Calculated properties

[r2SCAN+rVV10] BF₃ adsorption on GaN(0001) covered by OH on 0.75 and H₂O on 0.25 of the top Ga atoms, molecular adsorbate, areal density 0.95 nm⁻² (remark: the slab has an unscreened polarization field; the surface is metastable, as it has a lower form): net QTAIM charge of the adsorbate = -0.07 e, ΔE_vac on adsorption = 0.79 eV
[optB88-vdW//rev-vdW-DF2] the reaction Ru(dmbd)(CO)3* → Ru(CH3C(CH)C(CH2)CH3)(CO)3* + H* on Ru(10-15) precovered with 1.2 dmbd per nm², 1.69 nm² cell, dmbd: 2,3-dimethylbutadiene (remark: the same calculation in rev-vdW-DF2 missed its lab check on clean surfaces' barriers): ETS relative to the gas-phase reactant = -3.36 eV
[PBEsol on HSE06 geometries] α-Al₂O₃, Si substituting for Al neighboring C substituting for Al, charge +1, spin 1/2, about C3 symmetry, nucleus: Al with 6 O at 1.88 to 1.96 Å, 2.76 Å from the atom with the most spin (remark: the isotropic part lacks core polarization): a_iso(²⁷Al) = -2.65 MHz, b(²⁷Al) = (A∥ − A_iso)/2 = 1.70 MHz
[r2SCAN+rVV10] one Cl atom on free-standing graphene with a single C vacancy whose 3 rim atoms are replaced by N (remark: r2SCAN+rVV10 missed the one such barrier measured; bonds of the sheet break open): energy at the translocation transition state referenced to the gas-phase atom = 4.32 eV, ETS for penetration relative to ½ Cl₂ = 5.60 eV, relative energy of the penetration transition state, pristine-sheet adatom reference = 5.20 eV
[HSE06 on r2SCAN geometries] In-Ga-Zn oxide (amorphous, 2:1:2 metal atomic ratio), O atom (of a hydroxyl; neighbours In at 2.12 Å (which has 6 O), In at 2.17 Å (5 O); H at 0.970 Å; 0.97 Å from the defect) at interstitial H (charge -1; as a hydroxyl; nearest metals In at 2.6 Å, In at 2.6 Å, Zn at 2.8 Å, In at 2.9 Å and Zn at 3.1 Å) (remark: such values missed their lab check; a learned potential made the glass; it may ionize in a larger cell; metals trap two of the electrons, and in HSE06 such forms are almost never as stable as charge +1): ¹⁷O quadrupole coupling constant (C_Q) = -6.52 MHz, asymmetry ηQ of the quadrupole coupling tensor = 0.70
[PBE0-D3(BJ)/SMD//B3LYP-D4] cleavage of the Ge-O bond in GeF₃-OSi(OH)₃ (a model cluster for Ge silicate) by aqueous HCl, extra explicit H2O: 3, etchant: 1 mol/L, preassociated, mechanism: associative (remark: this method missed its lab check): relative Gibbs energy of transition state 5 (Ge–O scission, 25 °C, separated reactants = 0) = -5.4 kJ/mol, Gibbs free energy of the product complex relative to the separated reactants at 25 °C = -32.6 kJ/mol
[optB86b-vdW on r2SCAN geometries] MoP (#187), vacancy-assisted Ca migration, substituting for Mo, as a complex with a vacant Mo site (remark: the same calculation in r2SCAN missed its lab check; a structure wasn't relaxed in its final electronic state): activation energy for diffusion with a frozen-in vacancy concentration = 3.69 eV
[optB86b-vdW] parallel bilayer of GaSe-type InTe in AbbA BccB stacking, anion positions in capital letters, lowest atomic plane first (remark: not checked against measurements): electrostatic potential of the top vacuum region relative to the bottom one = -44.2 mV, interlayer C-mode frequency (rigid-layer approximation) = 12.5 1/cm, rigid-layer LBM frequency = 20.4 1/cm, change in average atomic-site electrostatic potential from the bottom layer to the top layer = -44.9 mV
[LDA] layered hexagonal (held flat) AlN with B on 8.33% of the cation sites and Gd on 8.33% of the cation sites, stress-free, one quasi-random Al40B4Gd4N48 cell (remark: not checked against measurements): a = 3.299 angstrom, lattice parameter c = 4.253 angstrom
[G0W0@ωB97X-D3(BJ)//ωB97X-D3(BJ)] gaseous HfCl3(OEt), name: trichloro(ethoxo)hafnium (remark: not checked against measurements): electron binding energy of occupied level 1, numbered downward from the highest with degenerate levels taken together = 11.5 eV, electron binding energy of occupied level 2, numbered downward from the highest with degenerate levels taken together = 11.7 eV, electron binding energy of occupied level 3, numbered downward from the highest with degenerate levels taken together = 12.2 eV, electron binding energy of occupied level 4, numbered downward from the highest with degenerate levels taken together = 12.3 eV, electron binding energy of occupied level 5, numbered downward from the highest with degenerate levels taken together = 12.7 eV, electron binding energy of occupied level 6, numbered downward from the highest with degenerate levels taken together = 13.0 eV
[r2SCAN] a-GaZnO (Ga:Zn = 2:1), Ga atom (neighbours O at 1.86, 1.94, 1.98 and 2.03 Å; H at 1.86 Å; nearest metal Zn at 2.88 Å; 1.86 Å from the defect) with the most spin in its sphere at an O vacancy holding two H (charge +1; as H2; the missing O was bonded to 2 Ga and 2 Zn; nearest metals Ga at 2.2 Å, Ga at 2.3 Å, Zn at 2.3 Å, Zn at 2.4 Å and Zn at 3.4 Å) (remark: a learned potential made the glass; this form is never the stable one in HSE06): spin-up minus spin-down s-electron count in the atomic PAW sphere = 0.065 electrons, p component of the local spin magnetization in the PAW sphere = 0.056 electrons, d-orbital spin population in the atom's PAW sphere = 0.018 electrons
[RPBE] Ge dangling bond bonded to two Si atoms and one Ge atom near the interface between SiO₂ and fully relaxed Si₀.₂₅Ge₀.₇₅(001), 1.4 Å into the Si0.25Ge0.75 from interface 1, total charge 0, reaction: Ge• + H2 → Ge-H + H (remark: one path at one site in one model; the same calculation in HSE06 missed its lab check): reaction energy from isolated reactants to isolated products = 1.77 eV
[HSE06 on r2SCAN geometries] Si(111)–H (one H per top Si atom) modified by 5.2 nm⁻² of added H, recoil ejection of H from the surface, momentum imparted along the outward normal to the topmost atom, H, held to the surface by 1 H-Si bond, 1.15 nm² surface cell at 0 K (remark: the same calculation in r2SCAN missed its lab check on differences between elements' cohesive energies): energy to remove a neutral H atom to infinity without relaxation = 3.81 eV
[r2SCAN+rVV10] bare GaSb(110) surface, reaction SiH4(g) → SiH3* + H* (dissociative adsorption; SiH3 goes to the Ga atom and H to the Sb atom) at two bonded surface atoms (bare Ga and bare Sb), 1.58 nm² surface cell (remark: this method missed its lab check on barriers): activation energy from the adsorbed state = 1.15 eV, ETS relative to separated reactants = 0.82 eV, activation energy of the reverse reaction = 0.64 eV, Ea,overall (largest energy increase from any state to a later one) = 1.15 eV
[PBEsol] S monomer on Al(110) (remark: the same calculation in r2SCAN+rVV10 missed its lab check on barriers): Ed (hopping, easiest direction) = 0.244 eV, hopping diffusion barrier along the second easiest direction = 0.416 eV
[r2SCAN+rVV10] 2H-phase WS₂ (P63/mmc) with 6.25% substitution of Se for S (dopant density 2.3×10²¹ cm⁻³), neutral impurities arranged periodically in the bulk layered host, at the pure host's r2SCAN+rVV10 lattice constants (remark: not checked against measurements): ⟨Δa/a⟩ expected on full cell relaxation = 0.336 %, relative change in lattice parameter c on relaxing the cell = 0.549 %, basal-plane strain upon cell relaxation = 0.229 %, solute lattice expansion coefficient (linear strain per solute number density) = 1.46 Å^3, calculated shift in band-gap energy when only the dopants' lattice strain is included = 0.026 eV
[LAK on r2SCAN geometries] MgZnO₂ (Pmc2₁) with 3.12% In on the Mg site, 6.6×10²⁰ In atoms/cm³, periodically doped ordered alloy, neutral impurities, r2SCAN cell parameters from before doping, excluding SOC (remark: not checked against measurements): EF − EC (undoped host with the same number of electrons in jellium) = 0.741 eV
[rev-vdW-DF2 + harmonic transition-state theory] N outdiffusion at Ir(211) (stepped surface), 4 N adatoms per cell (5.5 nm⁻²), the most weakly bound one resurfacing from its preferred site at most 2.15 Å deep to its preferred surface site while the rest remain adsorbed (remark: not checked against measurements): rate constant at 200 °C expressed as log₁₀(k/s⁻¹) = 9.5, rate constant at 300 °C expressed as log₁₀(k/s⁻¹) = 10.1, rate constant at 400 °C expressed as log₁₀(k/s⁻¹) = 10.6
[r2SCAN] ZrB₂ (#191), interstitial Pd (remark: not checked against measurements; may not be converged with the cell's size; it pushes an atom of B off its site): E_sol(Pd) vs. bulk Pd = 7.55 eV
[r2SCAN+rVV10] clean monoclinic HfO₂(1̄11) surface, gain peak (mostly the rock of CH3 bonded to N; the higher in wavenumber of 2 such) in the infrared difference spectrum (after less before, reacting groups only, field normal to the surface, 20 cm-1 line width) of the step SiMe2(NMe2)2 → SiMe2(NMe2)* + NMe2*, cell area 1.3 nm² (remark: such values missed their lab check in r2SCAN+rVV10; the product may have lower forms): harmonic vibrational wavenumber ν̃ = 1256 1/cm
[r2SCAN with semicore states] a-InGaO (In:Ga = 3:1), O atom (bonded to 3 In at 2.04 to 2.15 Å) (the higher in coupling of 2 such), quenched, defect-free, sample ID 6 (remark: such values missed their lab check; a learned potential made the glass): ¹⁷O quadrupole coupling constant (C_Q) = 5.79 MHz
[r2SCAN+rVV10] polar Pca2₁ phase of Hf₀.₅Zr₀.₅O₂ with 3.12 cat.% Al and H on 1.56% of anion sites, zero stress, single Zr₁₆Hf₁₅AlO₆₃H SQS, single domain, axis 1 ∥ long axis, axis 3 ∥ P (fluorite reference): electronic (clamped-ion) part of the piezoelectric coefficient e33 = 0.62 C/m2, e33, ionic part = -2.27 C/m2, unrelaxed-ion elastic constant C33 = 434 GPa
[DD-r2SCAN] bixbyite In₂O₃, Te substituting for O, N↑ − N↓ equivalent to 1 μB at q = +1 and 0 μB at q = 0 (remark: one charge is never the lowest (negative U); the host also self-traps holes; such values missed their lab check): vertical optical emission energy, defect to valence band, charge 0 before capture = 1.43 eV
[RPBE//r2SCAN+rVV10] diamond(100)-(2×1), with one H on each dimer atom, after replacing 15.8 H per nm² by Br, removal of one surface atom as CBr2(g), 1.01 nm² surface cell (remark: not checked against measurements; a rebuilt layer, which a real surface needn't reach; an upper bound; its electronic state is in doubt): energy cost of removal at the easiest site found, with any ligands abstracted from the surface = 2.60 eV
[RPBE//rev-vdW-DF2] the reaction Ta(NH2)I5* → Ta(HI)(NH)I4* on N-terminated ε-TaN(10-11) (remark: this method puts whole depositions too far uphill): energy change of the surface reaction, each species adsorbed on its own = 1.45 eV
[r2SCAN+rVV10] amorphous phase of GeSe₂, reaction Ge-Se + H2O → Ge-OH + H-Se of one molecule with one Ge-Se bond, breaking one 2.41 Å bond, chosen for its low saddle-point energy, between an attacked Ge with 4 Se ligands and a leaving Se linking 2 Ge at an angle of 108° (remark: not checked against measurements; a learned potential made the glass): pre-reactive complex energy relative to the separated reactants (free molecule and empty glass) = -0.46 eV
[r2SCAN-D4//ωB97X-D3(BJ)] gaseous Co(CO)2(NO)(py), name: dicarbonyl(nitrosyl)(pyridine)cobalt (remark: not checked against measurements; an electronic state is unsure): vertical electron detachment energy of the weakly bound anionic fragment complex = 2.56 eV
[PBEsol ΔSCF on r2SCAN+rVV10 geometries] clean Cu(111), surface Cu atom (bonded to 9 Cu, and to N of the adsorbate; 0.1 Å above the adsorbate-free surface's top heavy atom; one of 3 alike) beside the adsorbed product of the step NMe2* → NMe* + CH3* (earlier: NMe2 is adsorbed alone), areal coverage of 1.14 per square nanometer (remark: its lab check passed, but had no case like this; the product may have lower forms): Cu 2p3/2 BE (vs. EF, one-point calibration to experiment) = 932.61 eV, Cu 2p3/2 chemical shift referenced to the substrate's own Cu 2p3/2 line = -0.20 eV
[ωB97X-D3(BJ)] the transition state of the gas-phase ligand exchange Sn(N(CH3)2)4 + Al(CH3)3 → Sn(N(CH3)2)3(CH3) + Al(N(CH3)2)(CH3)2, singlet path: breaking Sn–N bond length = 2.66 angstrom, MBO of the breaking Sn–N bond = 0.20, breaking Al–C bond length = 2.46 angstrom, MBO of the breaking Al–C bond = 0.24, Sn···C separation in the nascent bond = 2.17 angstrom, Mayer bond order of the incipient Sn···C bond = 0.95
[r2SCAN+rVV10] (101) surface of α-cristobalite SiO₂ with 4.9 Q³ silanols/nm², gain peak (mostly the O-H stretch of weakly hydrogen-bonded OH bonded to Si) in the infrared difference spectrum (after less before, reacting groups only, field normal to the surface, 20 cm-1 line width) of the step O-SiMe3* + AlMe2(OiPr) → O-AlMe(OiPr)* + SiMe4 (earlier: SiMe3(NMe2) binds at O-H and loses NMe2 as HNMe2), cell area 1.6 nm² (remark: such values missed their lab check in r2SCAN+rVV10; the product may have lower forms): harmonic vibrational wavenumber ν̃ = 3648 1/cm
[rev-vdW-DF2] solid Re(C13H19)(CO)2 (C13H19 has SMILES C=CCCc1c(C)c(C)c(C)[c-]1C), molecular solid, space group: P21/c, formula units per primitive cell: 4: mass density = 2.088 g/cm3, unit-cell length along the unique axis = 13.534 angstrom
[harmonic transition-state theory on r2SCAN+rVV10//rev-vdW-DF2] reaction Rh(C2H4)2(Cp)* → Rh(cyclo[CCHCHCHCH])(C2H4)2* + H* on Rh(211) precovered with 1.7 (Cp) per nm², surface cell area 1.78 nm² (remark: the same calculation in rev-vdW-DF2 missed its lab check on clean surfaces' barriers; the layer rearranges into a higher form than its reference, and a lower one may exist; an adsorbate's ring lies on the surface, and has nearly left its metal; an adsorbed state may be short-lived; the search may have missed a lower arrangement of the layer; the slab's lower magnetic state isn't used; may be too fast, as any rise to the separated fragments isn't counted): log₁₀ of the forward rate constant kf (s⁻¹) at 200 °C = 6.8, log₁₀ of the forward rate constant kf (s⁻¹) at 300 °C = 8.0, log₁₀ of the forward rate constant kf (s⁻¹) at 400 °C = 8.9